First-principles data

Q: What does DFT-r2SCAN give for aluminum in an interstitial position in GaP (remark: the guest may have taken a host atom's site)?
A: The distance from the Al atom to its nearest neighbour, P (charge +1) is 2.31 Å.